Crystal; Symmetry; Case; Method; Remark; Result
tetragonal Nb2Se; P4/nmm, No. 129; -; GFN1-xTB (tight binding); doubtful: it relaxed to a cell whose proportions differ from the given one's by over 8%; "elastic constant C33 121.1 GPa; elastic constant C44 35.76 GPa; Poisson's ratio (Hill average) 0.265"
trigonal TaWZr2S8; P3m1, No. 156; -; rVV10; -; "elastic constant C33 50.73 GPa; elastic constant C44 5.67 GPa; Poisson's ratio (Hill average) 0.309"
rhombohedral zirconium nitride bromide; R-3m, No. 166; -; LDA; -; "elastic constant C33 50.42 GPa; elastic constant C44 12.71 GPa; Poisson's ratio (Hill average) 0.293"
rhombohedral Ni2CuIn4; R-3m, No. 166; using the Ni2AuIn4 cell parameters; r²SCAN; -; "elastic constant C33 88.14 GPa; elastic constant C44 32.00 GPa; Poisson's ratio (Hill average) 0.352; longitudinal speed of sound in a polycrystal 3.538 km/s; transverse speed of sound in a polycrystal 1.692 km/s; elastic Debye temperature 209.8 K"
tetragonal RbMgAgTe2; I-4m2, No. 119; -; r²SCAN; -; "elastic constant C33 36.34 GPa; elastic constant C44 7.72 GPa; Poisson's ratio (Hill average) 0.299; longitudinal speed of sound in a polycrystal 2.758 km/s; transverse speed of sound in a polycrystal 1.476 km/s; elastic Debye temperature 154.2 K"
trigonal Ca2ZnO3; P-3m1, No. 164; -; vdW-DF-C09; -; "elastic constant C33 231.1 GPa; elastic constant C44 61.29 GPa; Poisson's ratio (Hill average) 0.328; longitudinal speed of sound in a polycrystal 6.679 km/s; transverse speed of sound in a polycrystal 3.380 km/s; elastic Debye temperature 490.6 K"
trigonal ZrCr3Al2C2; P3m1, No. 156; -; GGA-PBEsol; -; "elastic constant C33 312.3 GPa; elastic constant C44 133.9 GPa; Poisson's ratio (Hill average) 0.216; longitudinal speed of sound in a polycrystal 7.768 km/s; transverse speed of sound in a polycrystal 4.672 km/s; elastic Debye temperature 668.5 K"
tetragonal HfRh4In2Si; P4/mmm, No. 123; -; r²SCAN; -; "elastic constant C33 262.3 GPa; elastic constant C44 58.80 GPa; Poisson's ratio (Hill average) 0.371; longitudinal speed of sound in a polycrystal 4.888 km/s; transverse speed of sound in a polycrystal 2.216 km/s; elastic Debye temperature 297.5 K"
Ba2Ni2Pd2Sb3; I-4m2; -; r²SCAN; -; "elastic constant C33 119.8 GPa; elastic constant C44 26.57 GPa; Poisson's ratio (Hill average) 0.319; longitudinal speed of sound in a polycrystal 3.886 km/s; transverse speed of sound in a polycrystal 2.005 km/s; elastic Debye temperature 230.1 K"
tetragonal HfAlN; P4/nmm, No. 129; -; GGA-PBEsol; -; "elastic constant C33 139.4 GPa; elastic constant C44 73.31 GPa; Poisson's ratio (Hill average) 0.230; longitudinal speed of sound in a polycrystal 5.351 km/s; transverse speed of sound in a polycrystal 3.170 km/s; elastic Debye temperature 441.3 K"
LaW2SiGeC; P4mm; -; r²SCAN; -; "elastic constant C33 285.8 GPa; elastic constant C44 94.30 GPa; Poisson's ratio (Hill average) 0.234; longitudinal speed of sound in a polycrystal 5.702 km/s; transverse speed of sound in a polycrystal 3.359 km/s; elastic Debye temperature 433.8 K"
tetragonal RhPt5Cu4; P4/mmm, No. 123; -; GGA-PBEsol; -; "elastic constant C33 268.6 GPa; elastic constant C44 102.7 GPa; Poisson's ratio (Hill average) 0.352; longitudinal speed of sound in a polycrystal 4.562 km/s; transverse speed of sound in a polycrystal 2.178 km/s; elastic Debye temperature 306.6 K"